First-principles data

a Si vacancy near the interface of SiO2 on 4H-SiC(1-100), 1.1 Å into the 4H-SiC from interface 2, at a site bonded to 3 C + 1 O by r2SCAN meta-GGA (remark: one site in one model; the defect moves or rebonds away from this site; the same calculation in HSE06 missed its lab check) => effective U for charge state +1 0.49 eV